Simulation summary

MACE-MPA-0 (machine-learned potential) gives Al₂NbZr₃C₂ [P3m1, trigonal] (at the lattice parameters of Zr₃NbIn₂C₂) a bulk modulus B of 100 GPa.
SevenNet-0 (machine-learned potential) predicts that NbFeSr₂O₆ [C2/m, monoclinic] (remark: not the ground state; without LO-TO splitting) has an ω_max(Γ) of 743 cm⁻¹.
TM predicts that VTi₃C₂P₂ [P6̄m2, hexagonal] (P6̄m2 ordering, 20% unlike pairs) (remark: doubtful: it includes the strain energy of another functional's geometry) has an enthalpy of formation of -1.03 eV/atom.
PBEsol predicts that PdPt₂La₃Mg₃ [P6̄2m, hexagonal] (under biaxial strain of -0.5% in the (0001) plane) has a computed band-gap energy of 0.00 eV.
r2SCAN predicts that Pd₆Sc₃Lu₂Y [Immm, orthorhombic] (+1% [001] uniaxial strain) has an atomic volume of 19.2 Å^3/atom.
HSE06 predicts that Al₂CaO₄ [P2₁/m, monoclinic] has a computed min. direct gap of 6.902 eV.
r2SCAN predicts that Al₁₂Nb₂Ta [Cm, monoclinic] has an enthalpy of formation of -0.19 eV/atom.
HSEsol+SOC predicts that Sn₃Cu₂AuPd₆ [Pmmm, orthorhombic] has a computed band-gap energy of 0.00 eV.
PET-OMat-S (machine-learned potential) predicts that Fe₉Hf₂Sc [R3̄m, rhombohedral] (-4.5% strain along the [0001] axis, no transverse cell relaxation) has an E_strained − E_unstrained of 19.48 meV per atom and a uniaxial stress (tension positive) of -10.14 GPa.
PBEsol gives ordered CuBa₀.₅Sr₀.₂₅Ca₀.₂₅Bi [C2/m, monoclinic] a bulk modulus B of 46 GPa.
PBEsol gives Cu₂Rh₅ [Immm, orthorhombic] (+1.2% [001] uniaxial strain) an E_strained − E_unstrained of 1.558 meV per atom and a uniaxial stress (tension positive) of 3.273 GPa.
PBEsol predicts that NiZn₂Li₃Na₃O₆ [P31m, trigonal] has an atomic volume of 10.8 Å^3/atom.
LDA gives C₁₄H₁₀B₂Cl₄O₄ [P1̄, triclinic] (remark: doubtful: it includes the strain energy of another functional's geometry) an enthalpy of formation of -0.52 eV/atom.
N12 predicts that AgPt₄Sr₂As₃ [P4̄m2, tetragonal] has an atomic volume of 19.7 Å^3/atom.
HSE03 predicts that Nb3VSe10 [Pm] has a computed min. direct gap of 0.232 eV.
PBEsol gives WScF₆ [Fm3̄m, cubic] a Poisson's ratio (Hill) of 0.364.